Compound	Symmetry	Case	Method	Remark	Computed E_P at the smallest direct gap [eV]
rhombohedral Ag₃₁Cu(SO₄)₈Te₈	R3	gap: HSE06, wavelength: 589, thickness: 500	DFT-r2SCAN	-	0.01
Tm7P3S6	P-31m	gap: HSE06, wavelength: 589, thickness: 500	r2SCAN+rVV10	4f levels left out	2.44